Computed values

HSE06 on r2SCAN geometries predicts that an O atom (bonded to 1 In and 2 Ga; 3.35 Å from the defect) at interstitial H (charge -1; as H on metal; nearest metals Ga at 1.6 Å, In at 2.0 Å, Ga at 2.9 Å, Ga at 3.1 Å and Ga at 3.1 Å) in amorphous InGaZnO4 of low density (5.24 g/cm³) (remark: such values missed their lab check; a learned potential made the glass; usually not the lowest form at this charge) has a ¹⁷O QCC (C_Q) of 3.38 MHz.

HSE06 on r2SCAN geometries gives an O atom (bonded to 3 In and 1 Zn; 3.68 Å from the defect) at an O vacancy holding two H (charge +2; as one H on metal and a hydroxyl; the missing O was bonded to 3 In and 1 Ga; nearest metals Ga at 1.8 Å, In at 2.3 Å, In at 2.3 Å, In at 2.3 Å and In at 3.5 Å) in amorphous In-Ga-Zn oxide (In:Ga:Zn = 5:1:3) (remark: such values missed their lab check; a learned potential made the glass) a ¹⁷O QCC (C_Q) of 3.62 MHz.

LAK on r2SCAN geometries predicts that an O atom (bonded to 3 In and 1 Ga at 1.93 to 2.57 Å) in amorphous indium gallium oxide with an atomic In:Ga ratio of 1:1 (quenched structure 2, no defects) (remark: such values missed their lab check; a learned potential made the glass) has a ¹⁷O QCC (C_Q) of -2.60 MHz.

HSE06 on r2SCAN geometries predicts that an O atom (bonded to 1 In and 3 Zn; 2.62 Å from the defect) at an O vacancy (charge 0; the missing O was bonded to 2 In and 2 Zn; nearest metals Zn at 1.7 Å, In at 1.8 Å, In at 2.5 Å, Zn at 2.6 Å and Zn at 3.5 Å) in amorphous In-Ga-Zn oxide (In:Ga:Zn = 1:1:2) (remark: such values missed their lab check; a learned potential made the glass) has a ¹⁷O QCC (C_Q) of -2.01 MHz.

DFT (r2SCAN) predicts that an O atom (bonded to 1 In and 3 Zn; 3.82 Å from the defect) at an O vacancy holding one H (charge +1; as H on metal; the missing O was bonded to 1 In and 3 Zn; nearest metals Zn at 1.9 Å, Zn at 2.0 Å, In at 2.4 Å, Zn at 2.8 Å and Zn at 3.1 Å) in amorphous indium zinc oxide with an atomic In:Zn ratio of 1:5 (remark: such values missed their lab check; a learned potential made the glass) has a ¹⁷O QCC (C_Q) of -2.61 MHz and a quadrupolar asymmetry of 0.29.

r2SCAN with semicore states predicts that an O atom (bonded to 4 In at 2.18 to 2.31 Å) in amorphous mixed oxide of indium, gallium and zinc in the atomic proportions 4:2:3 (quenched structure 3, no defects) (remark: such values missed their lab check; a learned potential made the glass) has a ¹⁷O QCC (C_Q) of -2.30 MHz.

HSE06 on r2SCAN geometries predicts that an O atom (bonded to 4 In; 3.49 Å from the defect) at interstitial H (charge -1; as a hydroxyl; nearest metals In at 2.6 Å, In at 2.6 Å, In at 2.8 Å, In at 2.9 Å and In at 3.0 Å) in amorphous In-Ga-Zn oxide (In:Ga:Zn = 10:1:1) (remark: such values missed their lab check; a learned potential made the glass; it may ionize in a larger cell; metals trap two of the electrons, and in HSE06 such forms are almost never as stable as charge +1; includes a lasting rearrangement of the glass) has a ¹⁷O QCC (C_Q) of -1.83 MHz.

DFT (r2SCAN) predicts that an O atom (bonded to 1 Ga and 2 Zn; 2.97 Å from the defect) at an O vacancy holding two H (charge 0; as two H on metals; the missing O was bonded to 1 Ga and 3 Zn; nearest metals Zn at 1.6 Å, Ga at 1.9 Å, Zn at 1.9 Å, Zn at 3.0 Å and Zn at 3.2 Å) in amorphous gallium zinc oxide with an atomic Ga:Zn ratio of 1:2 (remark: such values missed their lab check; a learned potential made the glass; the sign means little, as η is near 1) has a ¹⁷O QCC (C_Q) of 4.77 MHz and a quadrupolar asymmetry of 0.94.

r2SCAN with semicore states predicts that an O atom (bonded to 1 Ga and 2 Zn at 1.82 to 1.95 Å) in amorphous In-Ga-Zn oxide (In:Ga:Zn = 5:1:6) (defect-free, quenched sample 3) (remark: such values missed their lab check; a learned potential made the glass) has a ¹⁷O QCC (C_Q) of 3.48 MHz.

DFT (r2SCAN) predicts that an O atom (bonded to 1 In and 3 Zn at 1.95 to 2.08 Å) in amorphous indium zinc oxide with an atomic In:Zn ratio of 1:3 (quenched structure 3, no defects) (remark: such values missed their lab check; a learned potential made the glass) has a ¹⁷O QCC (C_Q) of 2.02 MHz and a quadrupolar asymmetry of 0.53.

HSE06 on r2SCAN geometries predicts that an O atom (bonded to 2 In and 1 Ga; 2.73 Å from the defect) at an O vacancy holding one H (charge -1; as H on metal; the missing O was bonded to 2 In and 1 Ga; nearest metals In at 1.7 Å, In at 1.8 Å, In at 2.1 Å, In at 3.0 Å and In at 3.6 Å) in amorphous mixed oxide of indium, gallium and zinc in the atomic proportions 4:1:1 (remark: such values missed their lab check; a learned potential made the glass; it may ionize in a larger cell; metals trap two of the electrons, and in HSE06 such forms are almost never as stable as charge +1) has a ¹⁷O QCC (C_Q) of -3.78 MHz.

LAK on r2SCAN geometries predicts that an O atom (neighbours Ga at 1.90 Å (which has 5 O), In at 2.06 Å (4 O), In at 2.18 Å (6 O); 2.57 Å from the defect) at interstitial H (charge -1; as H on metal; nearest metals Zn at 1.7 Å, In at 2.0 Å, Zn at 3.0 Å, In at 3.0 Å and Zn at 3.5 Å) in amorphous In-Ga-Zn oxide (In:Ga:Zn = 2:1:3) (remark: such values missed their lab check; a learned potential made the glass; usually not the lowest form at this charge) has a ¹⁷O QCC (C_Q) of 4.42 MHz and a quadrupolar asymmetry of 0.63.

HSE06 on r2SCAN geometries predicts that an O atom (bonded to 4 Zn at 1.93 to 2.07 Å) in amorphous gallium zinc oxide with an atomic Ga:Zn ratio of 1:5 (quenched structure 2, no defects) (remark: such values missed their lab check; a learned potential made the glass) has a ¹⁷O QCC (C_Q) of -3.34 MHz.

LAK on r2SCAN geometries predicts that an O atom (bonded to 2 In, 1 Ga and 1 Zn; 3.57 Å from the defect) at an O vacancy holding two H (charge 0; as two H on metals; the missing O was bonded to 3 In; nearest metals In at 2.0 Å, In at 2.2 Å, In at 2.5 Å, Zn at 2.6 Å and In at 3.6 Å) in amorphous mixed oxide of indium, gallium and zinc in the atomic proportions 3:1:1 (remark: such values missed their lab check; a learned potential made the glass) has a ¹⁷O QCC (C_Q) of 2.92 MHz.

DFT (r2SCAN) predicts that an O atom (bonded to 3 Ga; 3.57 Å from the defect) at an O vacancy (charge +2; the missing O was bonded to 3 Ga; nearest metals Ga at 2.3 Å, Ga at 2.4 Å, Ga at 2.7 Å, Ga at 3.0 Å and Ga at 3.3 Å) in amorphous form of Ga2O3 (remark: such values missed their lab check; a learned potential made the glass) has a ¹⁷O QCC (C_Q) of 6.20 MHz and a quadrupolar asymmetry of 0.28.

LAK on r2SCAN geometries gives an O atom (bonded to 2 In, 1 Ga and 1 Zn; 2.77 Å from the defect) at an O vacancy holding one H (charge -1; as H on metal; the missing O was bonded to 2 In and 2 Zn; nearest metals In at 1.3 Å, In at 1.7 Å, In at 2.8 Å, Zn at 3.8 Å and Ga at 3.8 Å) in amorphous mixed oxide of indium, gallium and zinc in the atomic proportions 3:1:2 (remark: such values missed their lab check; a learned potential made the glass; metals trap two of the electrons, and in HSE06 such forms are almost never as stable as charge +1) a ¹⁷O QCC (C_Q) of 1.41 MHz.

DFT (r2SCAN) predicts that an O atom (bonded to 3 In and 1 Zn; 3.71 Å from the defect) at an O vacancy (charge +2; the missing O was bonded to 4 In; nearest metals In at 2.4 Å, In at 2.4 Å, In at 2.5 Å, In at 2.7 Å and Zn at 3.0 Å) in amorphous indium zinc oxide with an atomic In:Zn ratio of 1:2 (remark: such values missed their lab check; a learned potential made the glass; the structure isn't a minimum in HSE06) has a ¹⁷O QCC (C_Q) of 2.61 MHz and a quadrupolar asymmetry of 0.68.

LAK on r2SCAN geometries predicts that an O atom (bonded to 1 In, 1 Ga and 2 Zn; 2.76 Å from the defect) at an O vacancy holding one H (charge +1; as H on metal; the missing O was bonded to 1 In, 1 Ga and 2 Zn; nearest metals Ga at 1.9 Å, Zn at 2.0 Å, Zn at 2.4 Å, In at 2.8 Å and Zn at 3.6 Å) in amorphous mixed oxide of indium, gallium and zinc in the atomic proportions 1:3:6 (remark: such values missed their lab check; a learned potential made the glass) has a ¹⁷O QCC (C_Q) of -2.28 MHz.

LAK on r2SCAN geometries gives an O atom (bonded to 4 In; 3.10 Å from the defect) at interstitial H (charge -1; as a hydroxyl; nearest metals In at 2.6 Å, In at 2.7 Å, In at 3.0 Å, In at 3.1 Å and In at 3.2 Å) in amorphous form of In2O3 (remark: such values missed their lab check; a learned potential made the glass; it may ionize in a larger cell; metals trap two of the electrons, and in HSE06 such forms are almost never as stable as charge +1; includes a lasting rearrangement of the glass) a ¹⁷O QCC (C_Q) of 2.09 MHz.

HSE06 on r2SCAN geometries gives an O atom (bonded to 3 In and 1 Zn; to 2 In and 2 Zn without the defect; 3.01 Å from the defect) at interstitial H (charge -1; as a hydroxyl; nearest metals Zn at 2.3 Å, Zn at 2.5 Å, In at 2.7 Å, In at 2.9 Å and In at 2.9 Å) in amorphous indium zinc oxide with an atomic In:Zn ratio of 2:1 (remark: such values missed their lab check; a learned potential made the glass; it may ionize in a larger cell; metals trap two of the electrons, and in HSE06 such forms are almost never as stable as charge +1; includes a lasting rearrangement of the glass) a ¹⁷O QCC (C_Q) of -2.82 MHz.

LAK on r2SCAN geometries gives an O atom (bonded to 2 In and 2 Zn; 3.68 Å from the defect) at interstitial H (charge +1; as a hydroxyl; nearest metals Ga at 2.5 Å, Zn at 2.6 Å, Zn at 2.6 Å, Zn at 2.7 Å and Zn at 2.7 Å) in amorphous mixed oxide of indium, gallium and zinc in the atomic proportions 1:3:2 (remark: such values missed their lab check; a learned potential made the glass) a ¹⁷O QCC (C_Q) of 2.41 MHz.

HSE06 on r2SCAN geometries predicts that an O atom (bonded to 1 In, 2 Ga and 1 Zn; 3.82 Å from the defect) at an O vacancy holding one H (charge +1; as H on metal; the missing O was bonded to 1 In, 1 Ga and 1 Zn; nearest metals Ga at 1.7 Å, Zn at 1.9 Å, In at 2.9 Å, Zn at 3.5 Å and Ga at 3.5 Å) in amorphous mixed oxide of indium, gallium and zinc in the atomic proportions 1:2:1 (remark: such values missed their lab check; a learned potential made the glass; includes a lasting rearrangement of the glass) has a ¹⁷O QCC (C_Q) of 4.53 MHz.

DFT (r2SCAN) predicts that an O atom (bonded to 2 In, 1 Ga and 1 Zn at 1.89 to 2.37 Å) in amorphous mixed oxide of indium, gallium and zinc in the atomic proportions 1:1:4 (quenched structure 3, no defects) (remark: such values missed their lab check; a learned potential made the glass) has a ¹⁷O QCC (C_Q) of -1.60 MHz and a quadrupolar asymmetry of 0.38.

HSE06 on r2SCAN geometries predicts that an O atom (bonded to 2 In and 2 Ga; 3.13 Å from the defect) at an O vacancy (charge +2; the missing O was bonded to 2 In, 1 Ga and 1 Zn; nearest metals In at 2.1 Å, Zn at 2.4 Å, Ga at 2.4 Å, In at 2.7 Å and In at 3.5 Å) in amorphous In-Ga-Zn oxide (In:Ga:Zn = 2:1:1) (remark: such values missed their lab check; a learned potential made the glass; the structure isn't a minimum in HSE06) has a ¹⁷O QCC (C_Q) of 3.48 MHz.